Calculated properties

Q: What does DFT-PBEsol give for K2SnSeTe (P21/m)?
A: The formation energy per atom is -0.8 eV/atom.

Task: estimate the DFT (r2SCAN) result for MnCo2Ni9 (I4/mmm) (I4/mmm ordering, 56% unlike pairs).
Answer: formation energy per atom -0.1 eV/atom